crystal, case, theory, remark, result
Rh(111) with 6.0×10¹⁴ Cl/cm² on its terrace, "etch step *RhCl2 + *Cl → RhCl3(g) (the Rh is an adatom, and takes Cl from the terrace), 0.99 nm² cell", r2SCAN+rVV10, not checked against measurements; another form of the site takes a further ligand with no barrier; its electronic state is in doubt; r2SCAN+rVV10's magnetism here may be an artefact, "reaction energy (to the adsorbed products, before desorption) -0.05 eV; reaction energy (to the adsorbed product in its lowest form found) -0.22 eV"
elementary step HCOO* + * → HCO* + O* on Ir(211), -, rev-vdW-DF2, not checked against measurements, reaction energy (each species adsorbed separately) 0.02 eV
Cl–H bond scission in adsorbed HCl to give adatoms on carbon-precovered Mo(110) (5.3 C atoms/nm²), 1.12 nm² cell, optB88-vdW//rev-vdW-DF2, not checked against measurements; an adsorbed state may be short-lived; the surface itself rearranges; the layer rearranges into a lower form than its reference; the layer has a lower arrangement that the search missed, reaction energy (each species adsorbed separately) -2.60 eV
elementary step CH3N(C)CH2* + * → CH3N(C)CH* + H* on Co(0001), -, rev-vdW-DF2, not checked against measurements, reaction energy (each species adsorbed separately) -0.02 eV
reaction Al(acac)(CH3)* → Al(CH3)* + acac* on Ru(10-15), acac: acetylacetonate, r2SCAN+rVV10//rev-vdW-DF2, this method puts whole depositions too far uphill, reaction energy (each species adsorbed separately) 0.20 eV
reaction Ni(dmap)2* + H* → Ni(dmap)* + Hdmap* on Ni(111), "Hdmap: 1-dimethylamino-2-propanol, dmap: 1-dimethylamino-2-propoxide", optB88-vdW//rev-vdW-DF2, this method puts whole depositions too far uphill, reaction energy (each species adsorbed separately) 0.41 eV
the reaction cyclo[C(CH3)(SiH3)CHCHCHCH]* → (MeCp)* + SiH3* on Si-terminated PtSi(011) (axes b < a < c), -, RPBE//rev-vdW-DF2, not checked against measurements, reaction energy (each species adsorbed separately) -0.86 eV
the reaction NH* → H* + N* on Co/Si-terminated CoSi2(110), -, RPBE//rev-vdW-DF2, not checked against measurements, reaction energy (each species adsorbed separately) 1.04 eV
organosilicate glass (SiCOH) with CH2 as a quarter of its bridges (modelled as Si32C16O48H32), "reaction Si-O + HCl → Si-Cl + H-O of one molecule with one Si-O bond, at one 1.63 Å bond picked for a low transition state, with the attacked Si bonded to 2 O and 2 C, and the leaving O to 2 Si at an angle of 134° to the bond", r2SCAN on r2SCAN+rVV10 geometries, the same calculation in r2SCAN+rVV10 missed its lab check on reaction energies; the glass is a bond-switching model; the attacked bond doesn't fully break, "reaction energy (from the free gas and the empty glass, negative if favourable) 0.88 eV"
amorphous Al2O3 with 7.2×10¹⁴ OH/cm², "reaction O-H* + MoCl5 → O-MoCl4* + HCl at a full inhibitor layer of butyl(dimethylamino)dimethylsilane (bound by SiMe2(nBu)(NMe2) + H* → SiC6H15* + C2H7N; 2.7 per nm²), 1.11 nm² cell", rev-vdW-DF2//r2SCAN+rVV10, not checked against measurements; one patch of a glass that a learned potential made; the slab has a lower form, reaction energy (from the separated reactants to the separated products) 1.67 eV
transfer of one iodine atom from adsorbed Mo(NH3)I to the Mo/N-terminated β-Mo2N(001) surface to leave adsorbed Mo(NH3), -, optB88-vdW//rev-vdW-DF2, this method puts whole depositions too far uphill, reaction energy (each species adsorbed separately) -0.19 eV
otherwise hydrogen-terminated Ge(001) 2x1 surface, "reaction Ge2H6(g) → GeH3* + GeH3* (dissociative adsorption; GeH3 goes to the Ge atom and GeH3 to the Si atom) at the two atoms of one dimer (bare Ge and bare Si), 2.56 nm² cell", HSE06-D3(BJ)//r2SCAN+rVV10 with a ωB97M-V cluster correction, not checked against measurements; other bonds change too; the product isn't quite the equation's, reaction energy (from the separated reactants to the product) -1.16 eV